DFT results

monoclinic KHgB₂CN [Cm] | r²SCAN+rVV10 | volume: 18.4 Å³/atom
hexagonal RbLa₂Te₃ [P6₃/mmc] | r²SCAN+rVV10 | volume: 37.9 Å³/atom
Zn2GaTaN4 [Pbca] | r2SCAN meta-GGA | density: 7.32 g/cm³ | energy above competing phases: 29 meV/atom | cohesive energy: 4.76 eV/atom
trigonal LiPt₅Cu₃ [P3̄m1] | r2SCAN meta-GGA | density: 15.70 g/cm³ | energy above competing phases: 34 meV/atom | cohesive energy: 4.90 eV/atom | states at Fermi level: 0.49 per eV per atom